Computed values

Task: estimate the optB88-vdW//rev-vdW-DF2 result for RhF6 on O-precovered Rh(111) (9.9 O/nm²) (1.01 nm² cell) (remark: the same calculation in rev-vdW-DF2 missed its lab check on clean surfaces; the layer rearranges into a higher form than its reference, and a lower one may exist; the search may have missed a lower arrangement of the layer).
Answer: E_ads (negative if bound) -2.65 eV and change in E_ads with respect to the pristine surface (positive = less strongly bound) 1.66 eV

Task: estimate the rev-vdW-DF2 result for MoOCl4 on B-precovered Mo(321) (16.2 B/nm²) (1.11 nm² cell) (remark: this method missed its lab check on clean surfaces; it may split as it lands; the search may have missed a lower arrangement of the layer).
Answer: E_ads (negative if bound) -3.86 eV and change in E_ads with respect to the pristine surface (positive = less strongly bound) 3.01 eV

Q: What does r²SCAN+rVV10//rev-vdW-DF2 give for the Ru(CO)4 adsorbate on the Al termination of RuAl(100) with an existing CO adlayer (7.4 CO nm⁻²) (1.07 nm² cell) (remark: the same calculation in rev-vdW-DF2 missed its lab check on clean surfaces; an adsorbed state may be short-lived)?
A: The E_ads (negative if bound) is -2.73 eV.

Q: What does optB88-vdW//rev-vdW-DF2 give for HCHO adsorbed on Ru(0001) precovered with 1.3 cod per nm² (1.59 nm² cell, cod: 1,5-cyclooctadiene) (remark: the same calculation in rev-vdW-DF2 missed its lab check on clean surfaces)?
A: The E_ads (negative if bound) is -1.44 eV.

Q: What does ωB97M-V//r²SCAN+rVV10 give for Si(OEt)4 adsorbed on aminated monoclinic HfO2(001), with 3.8 bridging NH2 and 3.8 bridging OH per nm² (coverage 0.95 per nm², intact) (remark: not checked against measurements; the surface is metastable, as it has a lower form)?
A: The adsorption energy E_ads (negative = exothermic) is -1.63 eV.